(201) As₂SSe₂ surface in C2/m, terminated by Se over S, from the bulk band edges; r2SCAN+rVV10; VBM depth below vacuum: 5.4 eV
(100) O₄SnW surface in Pnna, terminated by 2 O over 2 O and W, from the bulk band edges; r2SCAN; VBM depth below vacuum: 5.9 eV